First-principles data

We ran r2SCAN+rVV10 on Fr2VSeS2 (#12) and found that its m_e* is 6.00 m₀.